{"formula": "pristine Ru(0001)", "case": "reaction [C4H9S]* + Ru(EtCp)(NC4H4) → EtCp* + [C4H9S]Ru(NC4H4) (Ru(EtCp)(NC4H4) = (ethylcyclopentadienyl)(pyrrolyl)ruthenium) at a full inhibitor layer of butanethiol (bound by BuSH → C4H9S* + ½ H2; 5.7 per nm²), less one molecule per cell,, in-plane cell area 1.57 nm²", "xc": "rev-vdW-DF2//r²SCAN+rVV10", "remark": "not checked against measurements; an inhibitor lifts off the surface, over an unknown barrier; includes a rearrangement of the surface; the top may be a constrained point on the way into the layer", "ΔE‡ relative to the separated reactants [eV]": 2.60}
{"formula": "atomic oxygen bound to Rh(111) in the presence of 1.9 preadsorbed Cp ligands per nm²", "case": "slab cell with a surface area of 1.57 nm²", "xc": "rev-vdW-DF2", "remark": "this method missed its lab check on clean surfaces", "formation energy (reference species: H₂O(g), H₂(g)) [eV]": 0.19}
{"formula": "amorphous SiO₂ with 4.1 OH/nm²", "case": "tetrakis(tert-butoxo)hafnium adsorbed on a full inhibitor layer of acetic acid (bound by AcOH + OH* → C2H3O2* + H2O; 3.4 per nm²), in-plane cell area 1.45 nm²", "xc": "HSE06-D3(BJ)//r²SCAN+rVV10", "remark": "not checked against measurements; one patch of a glass that a learned potential made; the slab has a lower form", "molecular adsorption energy (negative if bound) [eV]": -1.18}
{"formula": "non-crystalline Ga-Zn oxide of metal composition Ga:Zn = 1:2", "case": "Zn atom (bonded to 4 O; 3.27 Å from the defect) at interstitial H (charge +1; as a hydroxyl; nearest metals Zn at 2.5 Å, Zn at 2.7 Å, Zn at 2.8 Å, Ga at 2.8 Å and Ga at 3.1 Å)", "xc": "LAK on r²SCAN geometries", "remark": "such values missed their lab check; a learned potential made the glass; includes a lasting rearrangement of the glass", "electric quadrupole interaction constant C_Q(⁶⁷Zn) [MHz]": 23.7}
{"formula": "trinickel silicide", "sg": "#221", "xc": "RPBE", "remark": "not checked against measurements", "(ħω_p)² [eV²]": 3.05}
{"formula": "InGaZnO₄ quenched into the amorphous state at 270 K ps⁻¹", "case": "O atom (of a hydroxyl; neighbours Ga at 1.90 Å (which has 4 O), In at 2.30 Å (6 O); H at 0.971 Å; 0.97 Å from the defect) at interstitial H (charge -1; as a hydroxyl; nearest metals Ga at 2.4 Å, In at 2.6 Å, In at 2.6 Å, Zn at 3.0 Å and Ga at 3.2 Å)", "xc": "r2SCAN meta-GGA", "remark": "such values missed their lab check; a learned potential made the glass; it may ionize in a larger cell; metals trap two of the electrons, and in HSE06 such forms are almost never as stable as charge +1; includes a lasting rearrangement of the glass", "¹⁷O C_Q [MHz]": -6.23, "quadrupolar asymmetry parameter η_Q": 0.79}
{"formula": "O(2×1)/Mo(110) with threefold-hollow adsorption at θ_O = 0.5", "case": "Zn atom (bonded to 2 C, and to 3 Mo of the surface) of intact adsorbed ZnEt2, at a coverage of 0.89/nm²", "xc": "r²SCAN on r²SCAN+rVV10 geometries", "remark": "at best metastable, as a reacted form is lower", "ground-state QTAIM charge of Zn [e]": 0.59, "Bader charge of Zn with the core hole (hole charge included) [e]": 0.95, "number of electrons gained by the adsorbate on core-hole formation from Bader analysis, which overestimates the charge transfer": 0.73}
{"formula": "near-interface Si dangling bond with two O and one Si back-bonds at SiO₂ on Si(001) (model 2)", "case": "0.9 Å into the amorphous SiO2 from interface 1, total charge 0, reaction: Si• + HCl → Si-Cl + H", "xc": "RPBE + transition-state theory with a kT/h prefactor", "remark": "one path at one site in one model; a route with other bond changes is lower; not checked against measurements", "lg(k_f/s⁻¹), ZPE-corrected, at 125 °C": 6.6, "lg(k_f/s⁻¹), ZPE-corrected, at 400 °C": 9.4, "zero-point-corrected log10 of the reverse reaction rate in s⁻¹ at 125 °C": 8.9, "zero-point-corrected log10 of the reverse reaction rate in s⁻¹ at 400 °C": 10.8}
{"formula": "Hf₀.₅Zr₀.₅O₂ in the tetragonal P42/nmc structure with Pb replacing 9.38% of the cations, charge-balanced by vacancies on 4.69% of the O sites", "case": "fully relaxed, single Zr₁₅Hf₁₄Pb₃O₆₁ SQS", "xc": "r²SCAN+rVV10", "remark": "not checked against measurements; the tetragonal cell is distorted, and is tetragonal only on average", "one third of the trace of the optical dielectric tensor": 5.02}
{"formula": "Cu₂O(100) with bridging OH at an areal density of 5.6/nm², standing in for copper's native oxide", "case": "bis(ethylcyclopentadienyl)ruthenium adsorbed on a full inhibitor layer of acetic acid (bound by AcOH + OH* → C2H3O2* + H2O; 5.6 per nm²), 1.43 nm² periodic slab, gas held at 10 Pa", "xc": "transition-state theory on optB88-vdW//r²SCAN+rVV10", "remark": "not checked against measurements; with estimated vibrations", "log10 of the equilibrium site occupancy (fraction of sites) by the intact molecule at 250 °C, neglecting reactions": -7.4}
{"formula": "nickel monoaluminide", "sg": "#221", "case": "freestanding 0.74-nm-thick (111)-oriented thin film, conduction along [12̄1] at 300 K, ordered array of 7.1 hydrogen adatoms per nm² on the upper face of 9 atomic layers ending in aluminum on both sides", "xc": "RPBE on rescaled r²SCAN geometries", "remark": "not checked against measurements", "G_ball/W [G₀/nm]": 7.06, "conductance per unit cross-section in the ballistic limit [×10¹⁵ S/m²]": 0.722, "conductance per unit cross section relative to bulk in the ballistic limit": 0.712, "σ/σ_bulk (same constant τ)": 0.573, "ballistic conductance relative to the clean film along the same crystal direction": 0.718}
{"formula": "a Si dangling bond (backed by three N) with P in place of the Si near the interface of Si3N4 on the polar faces of GaN", "case": "1.0 Å into the amorphous Si3N4 from interface 2, the N face, (000-1), of GaN against Si3N4", "xc": "HSE06 hybrid DFT", "remark": "one site in one model; a nearby site is lower; a lower state of another sort isn't counted; this method missed its lab check", "defect transition level (+2/0) above E_V of GaN [eV]": 1.41}
{"formula": "4H-SiC (P63mc) with As on 2.08% of the C sites (1.0×10²¹ cm⁻³)", "case": "periodic array of neutral dopants, site beside 4 Si (hexagonal), at the undoped r2SCAN lattice, site symmetry 3m, no spin-orbit coupling", "xc": "HSE06 on r²SCAN geometries", "remark": "not checked against measurements; another form is close in energy, and other methods may prefer it", "VBM shift upon doping, with host-core alignment [eV]": 0.026, "remaining spectral weight at the top of the valence band [%]": 96, "As character of the VBM [%]": 4.4, "CBM shift upon doping, with host-core alignment [eV]": -0.113, "spectral weight retained by the conduction band edge [%]": 99, "As-projected weight of the conduction-band edge [%]": 1.8}
{"formula": "GaN(0001) with 75% of the surface Ga atoms terminated by OH and 25% by H₂O, after adsorption of 7.6 HF/nm²", "case": "reaction HF(g) → HF(surface, split or whole), 1.05 nm² slab cell", "xc": "HSE06//r²SCAN+rVV10", "remark": "not checked against measurements; a rebuilt layer, which a real surface needn't reach; the polar slab has an unscreened field; the starting surface has a lower form", "mean reaction energy between zero coverage and this coverage [eV]": -0.87, "coverage-averaged reaction energy, 5.7 nm⁻² → this coverage [eV]": -0.95}
{"formula": "H atom at an interstitial site inside a suspended 1T-ZrS₂ monolayer", "xc": "r²SCAN+rVV10", "remark": "depends on the cell's size; the same atoms are lower as another defect; one charge is never the lowest in HSE06 (negative U); such values missed their lab check", "charge-state transition level (0/-) referenced to the VBM [eV]": 0.73, "charge-state transition level (0/-) under the CBM [eV]": 0.81, "vacuum-aligned ε(0/-1) [eV]": -6.07}
{"formula": "amorphous Si₃N₄ with surface densities of 4.3 NH₂ and 4.3 NH per nm²", "case": "reaction C6H5S* + H2O → PhSH + OH* at a full inhibitor layer of benzenethiol (bound by PhSH + NH2* → C6H5S* + NH3; 3.4 per nm²), in-plane cell area 1.16 nm²", "xc": "HSE06-D3(BJ)//r²SCAN+rVV10", "remark": "r2SCAN+rVV10 missed its lab check on layers' densities and losses; its edge-sharing tetrahedra may be unusually reactive; one patch of a glass that a learned potential made; the slab has a lower form", "activation barrier relative to the adsorbed state [eV]": 1.37, "ΔE‡ relative to the separated reactants [eV]": 1.07, "reaction energy to the adsorbed products, relative to the separated reactants [eV]": -0.50, "reaction energy from the separated reactants to the separated products [eV]": 0.19, "product desorption energy [eV]": 0.69}
{"formula": "Co-for-Hf substitution in a freestanding 1T-phase HfS₂ monolayer", "xc": "dielectric-dependent range-separated hybrid r²SCAN", "remark": "the defect holds the carrier little better than the perfect sheet does; a charge is only barely stable; such values missed their lab check", "charge-state transition level (2+/+) referenced to the VBM [eV]": 0.21, "charge-state transition level (2+/+) under the CBM [eV]": 2.85, "vacuum-aligned ε(+2/+1) [eV]": -7.29}
{"formula": "gas-phase dissociative ionization e⁻ + SnMeEt → SnEt + CH3⁺ + 2 e⁻", "xc": "B2GP-PLYP-D3(BJ)//ωB97X-D3(BJ)", "remark": "not checked against measurements", "E_th (thermochemical, 0 K) [eV]": 12.10}
{"formula": "SiCl₂ adsorbed on Si-terminated MnP-type RhSi(011) (axes b < a < c)", "xc": "detailed balance with unit sticking on rev-vdW-DF2", "remark": "this method missed its lab check on binding energies", "log10(k_des/s⁻¹) at 200 °C": -10.9, "log10(k_des/s⁻¹) at 300 °C": -6.1, "log10(k_des/s⁻¹) at 400 °C": -2.8}
{"formula": "the aqueous cleavage of the Ga-O bond of GaF2(H2O)-OGa(OH)2(H2O) (a cluster model of Ga2O3) by HCl", "case": "3 further explicit waters, etchant at 1 mol/L, its parts already together, a path on which the metal first binds the new group", "xc": "B3LYP-D4/C-PCM", "remark": "this method missed its lab check; the metal has fewer neighbors than in many solids, so may react far more easily than its film; the metal may hold too few waters; ωB97M-V's barriers on metals are below measured ones; forms with a further bridge, which can be much lower, were left out", "increase in Gibbs energy at 25 °C across the pair of points setting the barrier in ωB97M-V [kJ/mol]": 31.5}
{"formula": "Mn at the fcc Cu Σ13(320)[001] STGB", "case": "replacing Cu, 4.34 solute atoms per nm²", "xc": "r²SCAN + Landauer transport", "remark": "this method missed its lab check on pure metals' clean boundaries; what a magnetic solute adds depends strongly on the functional; may not be converged", "solute-induced increase in specific grain boundary resistance [fΩ m²]": 0.102, "ASR (area-specific resistance) [fΩ m²]": 0.219, "electron reflection coefficient R (mean) [%]": 20.3, "Landauer conductance per unit cross-sectional area [×10¹⁵ S/m²]": 0.9279}
{"formula": "gas-phase reaction C2H6 → C2H4 + H2", "xc": "ωB97M-V//PBE0-D3(BJ)", "remark": "not checked against measurements", "ΔH_r(T = 298 K) [kJ/mol]": 142.3}
{"formula": "monoclinic HfO2", "sg": "P21/c", "case": "Ti on Hf's site, net spin 0 μB at charge 0 and 1 μB at charge -1", "xc": "HISS", "remark": "this method missed its lab check", "charge-state transition level (0/-) referenced to the VBM [eV]": 3.91, "charge-state transition level (0/-) under the CBM [eV]": 2.66}
{"formula": "gas-phase dissociative electron attachment e⁻ + TiH(NHMe)3 → Ti(NHMe)3⁻ + H", "xc": "PBE0-D3(BJ)//ωB97X-D3(BJ)", "remark": "not checked against measurements; a ground state's spin is unsure", "E_th (thermochemical, 0 K) [eV]": 2.70}
{"formula": "amorphous indium gallium zinc oxide with an atomic ratio of In:Ga:Zn = 3:1:2", "case": "Zn atom (bonded to 4 O; 3.63 Å from the defect) at an O vacancy (charge 0; the missing O was bonded to 1 In, 1 Ga and 2 Zn; nearest metals Ga at 1.8 Å, Zn at 1.9 Å, Zn at 2.4 Å, In at 2.5 Å and In at 3.4 Å)", "xc": "r2SCAN meta-GGA", "remark": "not checked against measurements; a learned potential made the glass; with the core hole its sign may differ", "initial-state contribution to the Zn 1s binding energy shift from the average over Zn atoms in the defect-free film [eV]": -0.43, "initial-state chemical shift of the Zn 1s XPS binding energy from the same atom's defect-free value [eV]": 0.10}
{"formula": "gaseous Al(iBu)", "case": "name: isobutylaluminium", "xc": "ωB97M-V//ωB97X-D3(BJ)", "ground state multiplicity M": 1}
{"formula": "silicon–carbon bond cleavage by the F⁻ ion in water for SiC or SiCO modeled as the cluster Si(OH)₃-CH(SiH₃)₂", "case": "associative pathway, 3 additional explicit waters, etchant concentration 1 mol/L", "xc": "ωB97M-V/C-PCM//B3LYP-D4", "remark": "this method missed its lab check; the change with temperature is unreliable", "log10 of the Eyring rate constant per bond (s⁻¹) at 80 °C and 1 M etchant": -3.1}
{"formula": "polar orthorhombic (Pca21) ZrO2 with Gd on 6.25% of the cation sites and compensating vacancies on 1.56% of the O sites", "case": "(111) film at -1% biaxial strain, one quasi-random Zr30Gd2O63 cell", "xc": "r2SCAN meta-GGA", "remark": "not checked against measurements", "unit-cell edge length a [Å]": 5.264, "b [Å]": 5.080, "c-axis length [Å]": 5.138}
{"formula": "F_O in amorphous In-Ga-Zn-O (In:Ga:Zn = 1:3:6)", "case": "threefold O site in the pristine host with Ga at 1.79 Å and Zn at 1.90 and 2.00 Å, E_F = E_C, ½F₂ and ½O₂ as references", "xc": "HSE06 (relaxed in HSE06)", "remark": "a learned potential made the glass; not checked against measurements; one site in one model; a lower form of another sort isn't counted", "energy of formation for charge state +1 [eV]": -0.32}
{"formula": "ionic dissociation of C₄H₇NO₄ in liquid H2O yielding C₄H₆NO₄⁻ + H⁺", "case": "ligand, in any protonation state: L-aspartate", "xc": "LC-ωPBE-D3(BJ)/SMD//B3LYP-D4 with no outer waters and a literature proton hydration energy", "remark": "the same calculation in ωB97M-V/SMD missed its lab check; the method's mean absolute error on like measurements is 3.8 log units", "pK_a at 25 °C": 7.8}
{"formula": "silicon (100) surface in the 2×1 reconstruction with one fluorine atom bonded to each dimer atom", "case": "surface Si atom (bonded to F and 3 Si, and to N of the adsorbate; 1.3 Å below the adsorbate-free surface's top heavy atom) beside intact adsorbed N2H4, at a coverage of 0.85/nm²", "xc": "r²SCAN ΔSCF on r²SCAN+rVV10 geometries", "silicon 2p3/2 ionisation energy referred to the adsorbate-free surface's vacuum level after calibration against a single measured line [eV]": 106.90, "E_B(Si 2p3/2) − E_B(substrate Si 2p3/2) [eV]": 1.35, "initial-state term of ΔE_B(Si 2p3/2) relative to the substrate line [eV]": 0.95, "final-state component of the Si 2p3/2 CLS (referenced to the substrate line) [eV]": 0.40}
{"formula": "•N≡Al2Ga center near the Si₃N₄ interface with polar Al₀.₂₅Ga₀.₇₅N surfaces", "case": "0.8 Å into the Al0.25Ga0.75N from interface 2, the N face, (000-1), of Al0.25Ga0.75N against Si3N4, total charge 0, reaction: N-H + H′2 → N-H′ + HH′", "xc": "r²SCAN+rVV10", "remark": "one path at one site in one model; an end point may not be fully relaxed; not checked against measurements", "initial-state energy relative to the isolated neutral passivated site and gas-phase H₂ [eV]": 0.24}